According to hybrid DFT (HSE06), Na₃CeSn₂S₆ (space group C2/m, #12) has a magnitude of the largest Ce magnetic moment within atomic spheres of 0.99 Bohr magnetons. According to DFT (r2SCAN), cubic perovskite CsCdF3 (space group Pm-3m) has a shear modulus of 28.5 GPa, an elastic modulus (E) of 74.6 GPa, a Poisson's ratio ν of 0.31, a mass per unit volume of 5.60 g/cm3, a modulus of hydrostatic compression of 65.3 GPa and a universal anisotropy factor AU of 0.28. In experiments on CsCdF3 (Pm-3m), the shear modulus is 28.04 GPa (cubic perovskite, 298 K, Hill average of single-crystal elastic constants, ultrasonic pulse), the Poisson's ratio is 0.307 (perovskite (cubic), 298 K, Hill average from single-crystal constants, ultrasonic pulse), the density is 5.639 g/cm³ (perovskite (cubic), 298 K, X-ray) and the bulk modulus is 63.31 GPa (cubic perovskite, 298 K, adiabatic, from single-crystal elastic constants, ultrasonic pulse). At the DFT (r2SCAN) level, Zr₅C₄N (space group Immm, #71) shows a mean imaginary dielectric constant ε₂ due to interband transitions at wavelengths of 800 to 2500 nm of 9.7. At the r2SCAN+rVV10 level, Cs3AcSb2Te6 (space group C2/m) shows a formation energy from the elements of -0.99 eV/atom. According to r2SCAN+U, CaScPu₂O₈ (space group P2, #3) has an average volume per atom of 13.7 Å^3/atom. According to r2SCAN+rVV10, C₆H₄N₆O₈Pb₃ (space group C2/c, #15) has a formation energy from the elements of -0.84 eV/atom. According to DFT (r2SCAN), K₂Ge(OH)₆ (space group R3̄, #148) has an energy above hull (E_hull) of 0.0 meV per atom, a cohesive energy of the solid of 3.89 eV/atom and a mass per unit volume of 2.89 g/cm3. At the r2SCAN+U level, CuGaAlO₄ (space group P4₁22, #91) shows an EFG tensor eigenvalue Vzz for Cu of -23.5 ×10²¹ V/m², a ηQ(Cu) of 0.08, an absolute value of eQV_zz/h at the copper nucleus of 125 MHz, a highest nuclear quadrupole resonance frequency of copper of 62.5 MHz, an EFG tensor eigenvalue Vzz for Ga of -2.77 ×10²¹ V/m² and a ηQ(Ga) of 0.87. At the r2SCAN+rVV10 level, C14H10FNOS (space group P-1) shows an absolute value of eQV_zz/h at the nitrogen nucleus of 3.66 MHz, a highest nuclear quadrupole resonance frequency of nitrogen of 2.85 MHz, an EFG tensor eigenvalue Vzz for S of 16.4 ×10²¹ V/m², a ηQ(S) of 0.75, an absolute value of eQV_zz/h at the sulfur nucleus of 27.6 MHz and a highest nuclear quadrupole resonance frequency of sulfur of 15.0 MHz. At the r2SCAN+rVV10 shifted to the HSE06 gap level, Rb₄AuICl₂ (space group P2/m, #10) shows an E_onset (direct absorption, α = 1/μm) of 3.83 eV, a calculated optical absorption onset relative to Eg of 0.01 eV, an E_onset (direct absorption, α = 10/μm) of 4.07 eV, a linear absorption coefficient (direct transitions, 589 nm) of 0.00 per μm and a theoretical maximum power conversion efficiency of a 0.5 μm thick solar cell from direct absorption of 0.2 %. According to DFT (r2SCAN), CuAl₂Se₄ (space group I4̄2m, #121) has an ε1 at 633 nm of 3.3 and an Im(ε) at 633 nm of 1.4. At the DFT (r2SCAN) level, Mg2Au9Zn (space group P4/mmm) shows an ε2 at 3 eV excluding the intraband (Drude) term of 9.5 and an ε2 at 5 eV excluding the intraband (Drude) term of 4.7. According to DFT (r2SCAN), K₂NaV₅O₁₄·5H₂O (space group P1̄, #2) has a Bader volume averaged over K sites of 20.8 Å³, a Bader volume averaged over Na sites of 8.3 Å³, a Bader volume averaged over V sites of 6.5 Å³, a Bader volume averaged over O sites of 16.2 Å³ and a Bader volume averaged over H sites of 2.0 Å³. At the r2SCAN+rVV10 level, Ag₃NbSe₂S₂ (space group Cmm2, #35) shows a dE_g/dP of -12.0 meV/GPa, a calculated derivative of the band gap with respect to ln V of 0.31 eV, a calculated change in the smallest direct energy gap per unit volumetric strain of 0.28 eV and a modulus of hydrostatic compression of 25.9 GPa. At the r2SCAN+U level, KNa₂PuCl₆ (space group R3, #146) shows a NN Pu–Cl separation of 2.74 Å, a NN Na–Cl separation of 2.75 Å and a NN K–Cl separation of 3.05 Å. According to DFT (r2SCAN), CaIr₄Si₃ (space group P4/mmm, #123) has a formation energy from the elements of -0.85 eV/atom.